DFT (r2SCAN) run on ReBe₂ [P6₃/mmc] (remark: not checked against measurements) finished: open Fermi surface sheets as a percentage of total Fermi surface area = 96 %, closed electron pocket share of the Fermi surface area = 5 %
DFT (r2SCAN) run on bcc tantalum (remark: not checked against measurements) finished: open Fermi surface sheets as a percentage of total Fermi surface area = 48 %, fraction of the total Fermi surface area in closed hole pockets = 52 %
DFT (r2SCAN) run on Ni2ScAl [Fm-3m] (remark: not checked against measurements) finished: open Fermi surface sheets as a percentage of total Fermi surface area = 43 %, fraction of the total Fermi surface area in closed hole pockets = 56 %, closed electron pocket share of the Fermi surface area = 1 %
DFT (r2SCAN) run on LuRh₃B₂ [P6/mmm] (remark: not checked against measurements) finished: open Fermi surface sheets as a percentage of total Fermi surface area = 80 %, closed electron pocket share of the Fermi surface area = 18 %, fraction of the total Fermi surface area in closed hole pockets = 1 %
DFT (r2SCAN) run on gamma titanium aluminide (remark: not checked against measurements) finished: open Fermi surface sheets as a percentage of total Fermi surface area = 95 %, closed electron pocket share of the Fermi surface area = 3 %, fraction of the total Fermi surface area in closed hole pockets = 2 %
DFT (r2SCAN) run on CaNi₂P₂ [I4/mmm] (remark: not checked against measurements) finished: open Fermi surface sheets as a percentage of total Fermi surface area = 100 %
DFT (r2SCAN) run on HfNi₂Si₂ [I4/mmm] (remark: not checked against measurements) finished: open Fermi surface sheets as a percentage of total Fermi surface area = 91 %, fraction of the total Fermi surface area in closed hole pockets = 9 %
DFT (r2SCAN) run on Pt2Mo-type VNi2 [Immm] (remark: not checked against measurements) finished: open Fermi surface sheets as a percentage of total Fermi surface area = 100 %